DFT results

At the r2SCAN+rVV10 level, NiNbP2 (P63/mmc) shows a density of states within about 0.2 eV of the Fermi level of 0.390 states/eV per atom.
At the SCAN+rVV10 level, HfSeTe (C2/m) shows a density of states within about 0.2 eV of the Fermi level of 0.073 states/eV per atom.
According to SOGGA11, Au3Ba (R-3m) has a density of states within about 0.2 eV of the Fermi level of 0.334 states/eV per atom.
At the r2SCAN+D3(BJ) level, S3SeTe2Ti3 (P31m) shows a density of states within about 0.2 eV of the Fermi level of 0.327 states/eV per atom.
According to OFR2, AlCdY (P63/mmc) has a density of states within about 0.2 eV of the Fermi level of 0.660 states/eV per atom.
According to MS-PBEl, FMnSe (P3m1) (+0.75% shear strain between [11-20] and [1-100]) has a density of states within about 0.2 eV of the Fermi level of 0.322 states/eV per atom, a mean Fermi velocity of 3.198 10⁵ m/s, a spin polarisation near the Fermi level of 100 % and a largest spin moment on one atom of 4.112 μB.
According to DFT (LDA), BaSrIn2 (P4/mmm) has a density of states within about 0.2 eV of the Fermi level of 0.564 states/eV per atom and a mean Fermi velocity of 5.711 10⁵ m/s.
According to hybrid DFT (HSE06), BaScO3 (Pm-3m) has a density of states within about 0.2 eV of the Fermi level of 0.704 states/eV per atom.
According to hybrid DFT (HSE06), C3TaTi2 (P-3m1) has a density of states within about 0.2 eV of the Fermi level of 0.194 states/eV per atom.
According to r2SCAN+SOC, La2NiZn (Amm2) (+3% biaxial strain in the (001) plane, other dimensions held) has a density of states within about 0.2 eV of the Fermi level of 0.900 states/eV per atom and a mean Fermi velocity of 2.414 10⁵ m/s.
According to hybrid DFT (HSE06), Ga5HfIr (P4/mmm) has a density of states within about 0.2 eV of the Fermi level of 0.311 states/eV per atom.
According to LDA (VWN), HfWS2Te2 (P3m1) has a density of states within about 0.2 eV of the Fermi level of 0.397 states/eV per atom.
At the WC level, LaNiSi2 (R3m) (on the lattice of SrNiSi2) shows a density of states within about 0.2 eV of the Fermi level of 0.576 states/eV per atom and a mean Fermi velocity of 3.517 10⁵ m/s.
At the BLYP level, CaPtAs (P-6m2) shows a density of states within about 0.2 eV of the Fermi level of 0.463 states/eV per atom.
At the rev-vdW-DF2 level, GeNbW (P-62m) shows a density of states within about 0.2 eV of the Fermi level of 0.405 states/eV per atom.
At the optB86b-vdW level, ZrTi3B4 (Pmm2) shows a density of states within about 0.2 eV of the Fermi level of 0.699 states/eV per atom.
According to rev-vdW-DF2, NbScSi4Zr4 (P4/m) has a density of states within about 0.2 eV of the Fermi level of 0.759 states/eV per atom.
According to hybrid DFT (HSE06), CaPt3Y2 (P4/mmm) (on the lattice of CaSc2Pt3) has a density of states within about 0.2 eV of the Fermi level of 0.381 states/eV per atom.
According to DFT (LDA), Ga4NAs2P (R3m) has a density of states within about 0.2 eV of the Fermi level of 0.076 states/eV per atom.
At the DFT (r2SCAN) level, CaAg2As2 (P-3m1) shows a density of states within about 0.2 eV of the Fermi level of 0.536 states/eV per atom, a Drude plasma energy (mean over directions) of 4.196 eV, a Drude plasma energy (in the basal plane) of 4.239 eV, a Drude plasma energy (along c) of 4.108 eV, a resistivity times mean free path, ρλ (mean over directions) of 15.89 10⁻¹⁶ Ω m² and a resistivity times mean free path, ρλ (in the basal plane) of 15.33 10⁻¹⁶ Ω m².
At the DFT (LDA) level, Sr2NiCuSb2 (P-6m2) (+2.4% biaxial strain in the (0001) plane) shows a density of states within about 0.2 eV of the Fermi level of 0.703 states/eV per atom, an energy relative to the unstrained cell of 13.53 meV/atom and a mean in-plane stress, positive in tension of 3.723 GPa.
According to DFT (r2SCAN), HfNiP (P-6m2) (-2.4% biaxial strain in the (0001) plane) has a density of states within about 0.2 eV of the Fermi level of 0.479 states/eV per atom, a mean Fermi velocity of 4.778 10⁵ m/s, an energy relative to the unstrained cell of 22.93 meV/atom and a mean in-plane stress, positive in tension of -11.51 GPa.
According to rSCAN, Nb2Re3 (C2/m) has a density of states within about 0.2 eV of the Fermi level of 0.722 states/eV per atom.
At the hybrid DFT (HSE06) level, LaMgP2Pt2 (P-3m1) shows a density of states within about 0.2 eV of the Fermi level of 0.187 states/eV per atom, a shear modulus (Hill average) of 32.52 GPa, a Young's modulus (Hill average) of 89.16 GPa, an elastic constant C11 of 239.9 GPa, an elastic constant C12 of 144.3 GPa and an elastic constant C13 of 58.28 GPa.